V_O-2H complex in a-InGaZnO with In:Ga:Zn = 1:1:2; HISS (remark: a learned potential made the glass; not checked against measurements; in r2SCAN it would probably ionise first at some sites); standard deviation over sites of the lowest single-hop migration barrier for H moving between metal atoms, charge state 0 0.39 eV; site-to-site spread (1σ) in the lowest elementary-step reaction barrier from two metal-coordinated H to H2 at charge 0 0.44 eV; std. dev. over sites of the min. single-hop barrier height, 2 H on metals → H on metal + OH, q = 0 0.51 eV
Ni at the Σ3 (111)[1-10] symmetric tilt grain boundary of bcc Mo, one solute per 0.69 nm² of boundary area; r²SCAN (remark: not checked against measurements); segregation energy to the free surface, referenced to a substitutional solute in bulk Mo, most favourable site on either fracture surface (negative favours segregation) -1.23 eV
the reaction CHCCHC* → 2 CHC* on Ir(211); rev-vdW-DF2 (remark: this method missed its lab check); ETS − EIS, with the adsorbed reactant as initial state 1.43 eV
SiO2 on (111) silicon, O atom (bonded to 2 Si at 1.64 Å with an angle of 122°; 2.6 Å from the defect's centre; 2.6 Å into the amorphous SiO2 from the interface) at an O vacancy (charge 0; 2.2 Å into the amorphous SiO2 from the interface) in a stack; PBEsol ΔSCF on HSE06 geometries (remark: atoms' shifts narrowly missed their lab check; one small model of the interface); O 1s binding energy shift relative to the average inside the defect-free amorphous SiO2 -0.64 eV; O 1s core-level shift in the initial-state approximation, relative to the average for atoms inside the amorphous SiO2 in the absence of the defect 0.01 eV; total minus initial-state O 1s BE shift, both measured from the mean line inside the amorphous SiO2 with the defect absent -0.65 eV
alpha-quartz SiO2 (space group P3221), vacancy of O next to a vacancy of Si, charge +1, spin 1/2, about C1 symmetry; DD-PBE0 on HSE06 geometries (remark: this charge is never the stable one); net spin magnetization summed over all O sites 1.00 electrons; net spin magnetization summed over all Si sites -0.01 electrons
electron-attachment-induced cleavage of vapor-phase RuH2 into neutral RuH and the atomic hydrogen anion; r2SCAN-D4//ωB97X-D3(BJ) (remark: not checked against measurements); 0 K thermochemical threshold energy 1.97 eV
a-InGaZnO4 (low density, 4.75 g/cc), H atom (neighbours In at 1.80 Å (which has 4 O); nearest O at 2.86 and 2.87 Å) at an O vacancy holding one H (charge +1; as H on metal; the missing O was bonded to 1 In and 2 Ga; nearest metals In at 2.0 Å, Ga at 2.7 Å, Ga at 2.9 Å, Zn at 3.2 Å and Zn at 3.3 Å); LAK on r2SCAN geometries (remark: such values missed their lab check, which had only other elements; a learned potential made the glass; includes a lasting rearrangement of the glass); ²H NMR quadrupolar coupling parameter C_Q 0.051 MHz; electric-field-gradient (EFG) asymmetry η 0.04
In-substituted AlN in the zinc blende structure, with an In cation site fraction of 50%, fully relaxed, single Al24In24N48 SQS; r2SCAN+rVV10; average volume per cation 25.41 Å³